formula  space group  case  functional  E_vac − EF [eV]  measured
(101)-oriented L10 NiCu surface  -  thickness t = 10.0 Å  DFT (LDA)  5.38  -
(110)-oriented bct tin surface  I4/mmm  thickness t = 20.1 Å  DFT (LDA)  4.34  Sn (hexagonal): work function 4.38 eV (photoelectric effect)